Computed values

Within HISS, an interfacial Ge dangling bond (Si₂Ge back-bonds) at SiO₂ on unstrained Si₀.₅Ge₀.₅(001) (0.5 Å into the Si0.5Ge0.5 from interface 2, total charge +1, reaction: Ge-H + H in a bond of the channel → bare Ge + H2) (remark: one path at one site in one model; the same calculation in HSE06 missed its lab check) is found to have an energy of the transition structure minus the summed energies of a lone neutral dangling bond, a gas-phase H₂ molecule and a hole at the Si₀.₅Ge₀.₅ VB maximum of 1.12 eV and an energy of the final configuration relative to an isolated uncharged dangling bond, H₂ in vacuum and a hole at the valence-band maximum of Si₀.₅Ge₀.₅ of 0.28 eV.